Within r2SCAN, LaAgGaAl2 in #44 is found to have a C11 of 138 GPa, a C12 of 38.6 GPa, a C13 of 57.6 GPa, a C22 of 140 GPa, a C23 of 59.8 GPa and a C33 of 142 GPa.

Within r2SCAN, CuNi3Se6 in #146 is found to have a hyperbolic spectral bandwidth Δ(ħω) of 0.00 eV and a ⟨ε2^inter⟩ (800–2500 nm) of 51.

Within r2SCAN, YRu2SiC in Cmcm is found to have an average Bader volume per Y atom of 14.0 Å3, an average Bader volume per Ru atom of 17.4 Å3, an average Bader volume per Si atom of 13.5 Å3 and an average Bader volume per C atom of 12.4 Å3.

Within r2SCAN+U+rVV10, MgCr2F12 in #2 is found to have a C44 of 19.9 GPa, a C55 of 22.0 GPa, a C66 of 21.4 GPa, a C14 of -4.3 GPa, a C15 of -3.7 GPa and a C16 of -0.8 GPa.

BaRhPtIn2 in #129 was studied in r2SCAN, where its real part ε1 of the complex permittivity for 633 nm light equals -11 and its dielectric loss factor ε″ at 633 nm wavelength equals 18.

Hf4Ga2CN in #164 was studied in r2SCAN, where its reflectivity at 450 nm equals 52 %, its reflectivity at 550 nm equals 52 %, its reflectivity at 633 nm equals 51 % and its reflectivity at 650 nm equals 52 %.

K3SmTb2O6 in #12 was studied in r2SCAN (remark: 4f levels left out), where its hull distance equals 2 meV/atom and its ρ_calc equals 5.71 g/cm3.

Within r2SCAN, Ba2Ti2Fe2As4O in I4/mmm is found to have a ρ_calc of 5.81 g/cm3.